## adsorbed H₂S on a fluorinated α-Al₂O₃ (0001) surface carrying 15.3 bridging F atoms per nm², 0.73 intact molecules per nm²
r²SCAN+rVV10 results
minimum non-bonding separation of adsorbate S from surface F: 3.11 Å
largest change in S-H bond length on adsorption: 0.001 Å